Computed values

Calculations on NaHf<sub>3</sub>N<sub>4</sub> (space group R-3m, no. 166) with PBEsol yield a shear modulus μ of 107 GPa and a Young's modulus of 263 GPa. Calculations on Mn<sub>5</sub>Rh<sub>4</sub>Au<sub>4</sub>Sn (space group P4/nmm, no. 129) with r2SCAN yield a shear modulus μ of 57 GPa and a Young's modulus of 153 GPa.